tetragonal Pd2YZn9 in I41/amd / r²SCAN / Y-site V_zz -0.23 ×10²¹ V/m² / yttrium electric field gradient (EFG) asymmetry parameter 0.00 / Pd-site V_zz -3.22 ×10²¹ V/m² / palladium electric field gradient (EFG) asymmetry parameter 0.71 / magnitude of C_Q(Pd) 51.3 MHz / maximum palladium nuclear quadrupole resonance (NQR) frequency 14.3 MHz